formula, space group, case, method, result
Cs2Tl2Pb, I4/m, -, GGA-PBE, calculated lowest direct bandgap 0.44 eV
LuVF6, Imma, -, r2SCAN+U, calculated lowest direct bandgap 1.67 eV
CsCoO2, C2, -, r2SCAN+U, ΔE_f -1.38 eV/atom
TlCuS, P4/nmm, compare: structure, LDA against the same structure, ΔE (LDA) relative to the lower-lying structure reported for this attempt 18 meV atom⁻¹
Fe3GeN, I4/mcm, without spin polarization, r²SCAN, average volume per atom 10.0 Å3/atom
Rh5Pt3Ge4, Pm, -, r²SCAN, crystal density 13.30 g/cm3; energy above the convex hull of competing phases 9 meV atom⁻¹; cohesive energy 5.42 eV/atom; total DOS at the Fermi energy 0.53 per eV per atom
Rb2MoBr6, P4/mnc, -, r2SCAN+U+rVV10, crystal density 4.32 g/cm3; energy above the convex hull of competing phases 1 meV atom⁻¹
Rb2LiTaO4, Cmc21, -, HSE, calculated lowest direct bandgap 5.51 eV
Li2BaTe2, I4/mmm, -, the RPA on the volume (on PBEsol's orbitals), RPA equilibrium volume 27.98 Å3/atom
La5Cr3Tc3O18, P1, -, r²SCAN, largest atomic magnetic moment 2.31 Bohr magnetons
trirutile Cr2WO6, -, -, r2SCAN+rVV10, magnetic moment per atom 0.00 μB/atom
LiTiSi2O6 pyroxene, -, -, r²SCAN, average volume per atom 10.6 Å3/atom